Cl1 F2 V1 (P4/mmm) (+1% biaxial strain parallel to (110)) was studied in PBE, where its ε_⊥ (normal to the (110) plane) equals -0.899 %.

Mn1 P1 V1 (P4/nmm) (+1% biaxial strain parallel to (110)) was studied in PBE, where its ε_⊥ (normal to the (110) plane) equals -0.469 %.

Within r2SCAN, ordered Ba3Si0.5Ge0.5O5 (I-42m) (+0.5% biaxial strain parallel to (110)) is found to have an ε_⊥ (normal to the (110) plane) of -0.465 %.

Al2 Ga3 In1 P6 (P-4m2) (-3% biaxial strain parallel to (110)) was studied in PBEsol, where its ε_⊥ (normal to the (110) plane) equals 2.878 %.

Hf1 O2 (P42/nmc) (-3% biaxial strain parallel to (110)) was studied in PBE, where its ε_⊥ (normal to the (110) plane) equals 1.170 %.

Co7 Ge6 Hf4 (Im-3m) (+1.5% biaxial strain parallel to (110)) was studied in PBE (remark: doubtful), where its ε_⊥ (normal to the (110) plane) equals -0.904 %.

Ba2 O6 Sn1 Ti1 (P4/mmm) (-2% biaxial strain parallel to (110)) was studied in LDA, where its ε_⊥ (normal to the (110) plane) equals 1.304 %.

Ge1 O4 Zr1 (I-4m2) (+3% biaxial strain parallel to (110)) was studied in r2SCAN, where its ε_⊥ (normal to the (110) plane) equals -3.325 %.

Ag1 In1 Pt6 (P4/mmm) (+2% biaxial strain parallel to (110)) was studied in r2SCAN, where its ε_⊥ (normal to the (110) plane) equals -1.978 %.

layered perovskite Sr2TiO4 (-1% biaxial strain parallel to (110)) was studied in PBE, where its ε_⊥ (normal to the (110) plane) equals 0.666 %.

Mo2 N1 (I41/amd) (+2% biaxial strain parallel to (110)) was studied in PBE, where its ε_⊥ (normal to the (110) plane) equals -1.598 %.

ordered Ba0.5Ca0.5TiO3 (P4/mmm) (+1.5% biaxial strain parallel to (110)) was studied in r2SCAN, where its ε_⊥ (normal to the (110) plane) equals -0.889 %.

Within PBE, Mn6 N2 Pt1 Ru1 (P4/mmm) (-1% biaxial strain parallel to (110)) (remark: doubtful) is found to have an ε_⊥ (normal to the (110) plane) of 0.903 %.

Hf1 O8 Si2 Sn1 (I-4m2) (-2% biaxial strain parallel to (110)) was studied in PBEsol, where its ε_⊥ (normal to the (110) plane) equals 2.435 %.

ordered Hf0.5Zr0.5SiO4 (I-4m2) (-1% biaxial strain parallel to (110)) was studied in PBE, where its ε_⊥ (normal to the (110) plane) equals 1.170 %.

Within PBE, Y2ScInN4 (I4/mmm) (+2% biaxial strain in the (110) plane) is found to have an ε_⊥ (normal to the (110) plane) of -0.997 %.